According to DFT (r2SCAN), AlTi (Pmma) has an elastic stiffness C11 of 220 GPa, an elastic stiffness C12 of 77.6 GPa, an elastic stiffness C13 of 55.6 GPa, an elastic stiffness C22 of 194 GPa, an elastic stiffness C23 of 72.7 GPa and an elastic stiffness C33 of 211 GPa. At the DFT (r2SCAN) level, YNi6Ga6 (Immm) shows an elastic stiffness C44 of 57.1 GPa, an elastic stiffness C55 of 79.5 GPa and an elastic stiffness C66 of 62.4 GPa.